First-principles data

δ-tungsten mononitride in P6̄m2, No. 187, applied [0001]–[11̄00] shear of +1.5% by HISS → calculated electronic band gap 0.00 eV
PtRb₂Se₂ in Immm, No. 71 by RPA@r2SCAN → E_f -1.05 eV per atom
AuRu₂Sc₃ in Cmmm, No. 65 by PET-OMat-S (machine-learned potential) → bulk modulus B 128 GPa
calcium dioxide in Cmcm, No. 63 by HSE → a-axis lattice constant 4.603 Å, lattice parameter b 8.133 Å, lattice constant c 4.584 Å, ρ_calc 2.790 g/cm^3, mean nearest-neighbor separation 1.781 Å; vs experiment: CaO2 (I4/mmm): density = 3.23 g/cm³
Br₂Fr₂I₃P in Cm, No. 8 by HSE → calculated electronic band gap 2.83 eV
Ge₃Nb₄SiZr₄ in I4mm, No. 107 by GGA-PBEsol → E_f -0.76 eV per atom
GaTi₆Zn in Pm3̄, No. 200 by HSEsol → calculated electronic band gap 0.00 eV
CaGa₂Ru in P4/mmm, No. 123 by HSE → elastic constant C13 56.80 GPa, elastic constant C33 133.4 GPa, elastic constant C44 64.39 GPa, ν_VRH 0.229, speed of sound (longitudinal, polycrystalline) 5.122 km/s, speed of sound (shear waves, polycrystal) 3.035 km/s
Cd3Hg2Se2Te3 in R3m by HISS → calculated lowest direct bandgap 0.470 eV
SrAlSi2 in P-3m1 by HSE → calculated electronic band gap 0.00 eV
Al₅AsSb₄ in R3m, No. 160, pressure: 1.5 GPa by PET-MAD-S 1.6 (machine-learned potential) → volume 27.4 Å^3/atom
Rb3KCu4O4 in Imm2 by HSE12s → highest Gamma-point phonon wavenumber of the calculated cell 630.7 cm^-1, enthalpy of mixing ΔH_mix from the Cmcm end members KCuO and RbCuO 3.687 meV/atom
Ca₂O₄Pd in Cmmm, No. 65 by r2SCAN+D3(BJ) → electron effective mass m* 1.35 mₑ
Ce₄Ge₃Mn₄Si in I4mm, No. 107, pressure: 20 GPa by GGA-PBEsol (remark: without LO-TO splitting) → highest Γ-point phonon frequency 423 cm^-1
tripotassium phosphide in P6₃/mmc, No. 194, under biaxial strain of +3.6% in the (0001) plane by r²SCAN → ΔE vs. the undeformed cell 10.34 meV/atom, ⟨σ∥⟩ (tension positive) 1.250 GPa
MoSe₈W₃ in P6̄m2, No. 187, under biaxial strain of -2.4% in the (0001) plane by r2SCAN+rVV10 → (0001) out-of-plane strain 1.140 %